crystal	space group	case	theory	remark	result
interstitial Mg in amorphous Zn2SiO4	-	Fermi level at the middle of the band gap	PBEsol on r²SCAN geometries	not checked against measurements; a learned potential made the glass	most stable charge state 2 e
SiC	P6_3mc	Al on Si's site at the Si core of the Frank partial of vacancy type, 4H, 1/4[0001] Burgers vector, ⟨11-20⟩ line, (0001) fault, lowest core configuration found, one defect per 12.3 Å of dislocation line	HSE06 on r²SCAN geometries	not checked against measurements	most stable charge state (at the core, Fermi level at mid-gap) 0.00 e; most stable charge state (in the bulk, Fermi level at mid-gap) -1 e; transition level above the bulk valence band (+1/0, at the core) 1.38 eV; transition level above the bulk valence band (0/-1, at the core) 1.69 eV
interstitial K in amorphous HfO2	-	Fermi level at the middle of the band gap	DFT (r2SCAN)	not checked against measurements; a learned potential made the glass	most stable charge state 1 e
interstitial Pt in amorphous InGaZnO4	-	Fermi level at the middle of the band gap	r²SCAN+rVV10 on r²SCAN geometries	not checked against measurements; a learned potential made the glass	most stable charge state 2 e